DFT results

An O atom (bonded to 2 In, 1 Ga and 1 Zn; 3.74 Å from the defect) at an O vacancy holding one H (charge +1; as H on metal; the missing O was bonded to 1 In and 2 Ga; nearest metals Ga at 2.1 Å, Ga at 2.4 Å, In at 2.7 Å, Zn at 3.2 Å and Zn at 3.2 Å) in a-InGaZnO (In:Ga:Zn = 2:1:2) was studied in r²SCAN (remark: not checked against measurements; a learned potential made the glass; without the cell's charged background, about 0.2 eV higher per unit of positive charge; with the core hole its sign may differ), where its initial-state O 1s binding energy relative to the average for oxygen in the defect-free film equals 0.27 eV and its initial-state contribution to the O 1s binding energy shift, referenced to the same atom with no defect present equals 0.14 eV. surface-bound Cu(P(CH3)3) on copper (111) was studied in RPBE//rev-vdW-DF2 (remark: the same calculation in rev-vdW-DF2 missed its lab check), where its formation energy referenced to solid Cu and gas-phase CH4, PH3 and H2 equals 1.39 eV.